Simulation summary

At the SevenNet-l3i5 (machine-learned potential) level, RhPdZnGa(110) in P4mm (12.9 Å thick) shows a surface formation energy of 1.1 J m⁻².
At the HSE level, LaRu₂Si₂N in I4/mmm shows an elastic stiffness c33 of 278.4 GPa, an elastic stiffness c44 of 66.57 GPa and a Poisson's ratio (Hill) of 0.334.